Calculated properties

compound; symmetry; system; theory; remark; result
gaseous SiH2FI; -; name: fluoroiodosilane; r²SCAN-D4//ωB97X-D3(BJ); this method's mean absolute error is over its lab check's limit; IP_vert 9.97 eV
reaction Zn(Me-amd)* → Zn* + Me-amd* on Cu(111); -; Me-amd: N,N'-dimethylacetamidinate; rev-vdW-DF2; "this method missed its lab check; the saddle has no imaginary mode on a rigid slab"; activation energy (E_a) relative to the adsorbed reactant state 0.05 eV
amorphous Si3N4 with surface densities of 4.3 NH2 and 4.3 NH per nm²; -; reaction N-H* + SiMe2Cl2 → N-SiMe2Cl* + HCl (SiMe2Cl2 = dichlorodimethylsilane), in-plane cell area 1.16 nm²; r²SCAN+rVV10; "its edge-sharing tetrahedra may be unusually reactive; one patch of a glass that a learned potential made; other bonds change too; the slab has a lower form"; newly formed Si-N bond length in the product 1.68 angstrom
Rh; Fm-3m; free-standing 0.76 nm thick (100) film, 4 atomic layers, with 6.9 H atoms/nm² adsorbed in an ordered layer on the top face, 300 K, current along [011]; PBEsol on rescaled r²SCAN geometries; "not checked against measurements; functionals differ widely on its moments"; "ballistic conductance normalised to width 18.3 G₀/nm; Sharvin conductance per unit area 1.88 ×10¹⁵ S/m²; area-normalized ballistic conductance relative to bulk 0.808; (σ/τ)/(σ/τ)_bulk at equal constant τ 0.485; fraction of the adsorbate-free film's ballistic conductance along the same lattice direction 0.771"